Calculated properties

WMoPd4 (space group P4/mmm, #123) by r2SCAN -> nearest neighbours (Mo–Pd) 2.74 Å, nearest neighbours (W–Pd) 2.74 Å